Computed values

formula	system	theory	remark	net number of W atoms deposited per unit area per cycle at 100 °C [atoms/nm²]	net number of W atoms deposited per unit area per cycle at 200 °C [atoms/nm²]	net number of W atoms deposited per unit area per cycle at 300 °C [atoms/nm²]	net number of W atoms deposited per unit area per cycle at 400 °C [atoms/nm²]
thermal ALD of W on W(110) using WOF4 and (CH3)3CNH2	doses: 10 Pa for 2 s then 100 Pa for 10 s, with 5 s purges	a mean-field microkinetic model on rev-vdW-DF2 (worse than guessing on published processes)	this model missed its lab check; saturation is unsure, as dense layers rebuild the surface; no growth of W; that may be false, as this functional puts deposition too far uphill	0.00	0.00	0.00	0.00